crystal & symmetry & case & functional & remark & result \\
\hline
lithium hexafluorostannate & P42/mnm & neutral lithium on the tin site (LiSn), 36-atom simulation cell & DFT (r2SCAN) & - & cell spin magnetic moment 2.999 μ_B; maximum spin magnetic moment on a single atom 0.495 μ_B \\
germanium selenide & - & aluminum atom occupying a germanium lattice site (AlGe) in a sheet, 11.1% Al doping & hybrid DFT (HSE06) & doubtful & cell spin magnetic moment 1 μ_B \\
Ta2Ru3Si2 & R3m & neutral silicon on the ruthenium site (SiRu) (site 1 of 3), 28-atom simulation cell & DD-r²SCANH & doubtful & cell spin magnetic moment 0.500 μ_B; maximum spin magnetic moment on a single atom 0.056 μ_B \\
wurtzite-stannite MgCu2SiSe4 & - & cobalt atom occupying a copper lattice site (CoCu), 1 of 8 replaced & r²SCAN+rVV10 & - & cell spin magnetic moment 2 μ_B; maximum spin magnetic moment on a single atom 1.869 μ_B \\
orthorhombic perovskite barium titanate & - & cadmium atom occupying a titanium lattice site (CdTi), 1 of 8 replaced & SCAN+rVV10 & doubtful: the moment doesn't fit the electron count, so bands are partly filled on this k-mesh & cell spin magnetic moment 1.356 μ_B; maximum spin magnetic moment on a single atom 0.149 μ_B \\
Li2MoOF5 & Cm & neutral copper in an interstitial position (Cu_i), 27-atom simulation cell & DFT (r2SCAN) & - & cell spin magnetic moment 4 μ_B; maximum spin magnetic moment on a single atom 1.031 μ_B \\
LiLa2FeO6 & R-3 & cadmium atom occupying an iron lattice site (CdFe), 1 of 4 replaced & PBEsol+SOC & not the ground state; doubtful: the run may have ended in a false, metastable or unconverged electronic or spin state & cell spin magnetic moment 7.952 μ_B \\
orthorhombic iron disilicide & - & cobalt atom occupying an iron lattice site (CoFe) (site 2 of 2), 1 of 8 replaced & DFT (LDA) & doubtful & cell spin magnetic moment 0.002 μ_B; maximum spin magnetic moment on a single atom 0.000 μ_B \\
Cd5ZnSe2Te4 & P3m1 & arsenic atom occupying a tellurium lattice site (AsTe) (site 2 of 4), 1 of 16 replaced & DFT (LDA) & doubtful & cell spin magnetic moment 0.174 μ_B; maximum spin magnetic moment on a single atom 0.053 μ_B \\
3R-copper indium oxide & - & calcium atom occupying an indium lattice site (CaIn), 1 of 7 replaced & r²SCAN-L & - & cell spin magnetic moment 1 μ_B; maximum spin magnetic moment on a single atom 0.129 μ_B \\
Pt2AgS4 & P2/m & arsenic atom occupying a sulfur lattice site (AsS) (next to 2 Ag and 2 Pt), 1 of 16 replaced & MVS & - & cell spin magnetic moment 1.016 μ_B; maximum spin magnetic moment on a single atom 0.328 μ_B \\
2H-copper aluminum oxide & - & gold atom occupying an aluminum lattice site (AuAl), 1 of 8 replaced & DFT-PBEsol & doubtful & cell spin magnetic moment 0.400 μ_B; maximum spin magnetic moment on a single atom 0.159 μ_B \\
Ba3HfSn2O9 & P-3m1 & bismuth atom occupying a tin lattice site (BiSn), 25% Bi doping & DFT-PBEsol & doubtful & cell spin magnetic moment 0.440 μ_B; maximum spin magnetic moment on a single atom 0.072 μ_B \\
K4HClBr2 & P2/m & sulfur atom occupying a chlorine lattice site (SCl), 1 of 4 replaced & DFT (r2SCAN) & - & cell spin magnetic moment 1 μ_B \\
Ca4IrO6 & R-3c & lanthanum atom occupying a calcium lattice site (LaCa) (8-fold site), 1 of 16 replaced & DFT-PBEsol & - & cell spin magnetic moment 3 μ_B; maximum spin magnetic moment on a single atom 0.400 μ_B \\
4H-silicon carbide & - & tungsten atom occupying a silicon lattice site (WSi) (site 1 of 2), 1 of 16 replaced & DFT (LDA) & - & cell spin magnetic moment 0.000 μ_B; maximum spin magnetic moment on a single atom 0.000 μ_B \\
La2OSeF2 & R-3m & arsenic atom occupying a selenium lattice site (AsSe), 1 of 6 replaced & DFT (r2SCAN) & - & cell spin magnetic moment 1 μ_B; maximum spin magnetic moment on a single atom 0.617 μ_B \\
Cs2AgVS4 & Fddd & Sn substituting for V, 1 in 4 & hybrid DFT (HSE06) & doubtful & cell spin magnetic moment 1 μ_B \\
spinel GeCu2O4 & I41/amd & niobium atom occupying a copper lattice site (NbCu), 1 of 8 replaced & r²SCAN+rVV10 & doubtful & cell spin magnetic moment 0.396 μ_B; maximum spin magnetic moment on a single atom 0.666 μ_B \\
zirconium triselenide & P21/m & cobalt atom occupying a selenium lattice site (CoSe) (site 2 of 3), 1 of 24 replaced & DSH & - & cell spin magnetic moment 3 μ_B; maximum spin magnetic moment on a single atom 2.701 μ_B \\
KZn2BO3Br2 & R32 & arsenic atom occupying an oxygen lattice site (AsO), 1 of 12 replaced & DFT (LDA) & - & cell spin magnetic moment 1 μ_B; maximum spin magnetic moment on a single atom 0.659 μ_B \\
SrSbAsO6 & P312 & neutral fluorine in an interstitial position (F_i), 27-atom simulation cell & DFT (r2SCAN) & - & cell spin magnetic moment 1 μ_B; maximum spin magnetic moment on a single atom 0.441 μ_B \\
ZrMo2O8 & P-3m1 & As substituting for Mo, 25% As & r²SCAN+D3(BJ) & - & cell spin magnetic moment 1 μ_B; maximum spin magnetic moment on a single atom 0.533 μ_B \\
CsLaTe2 & R-3m & neutral lanthanum vacancy (VLa), 28-atom simulation cell & DFT (LDA) & doubtful: the moment doesn't fit the electron count, so bands are partly filled on this k-mesh & cell spin magnetic moment 2.518 μ_B; maximum spin magnetic moment on a single atom 0.220 μ_B \\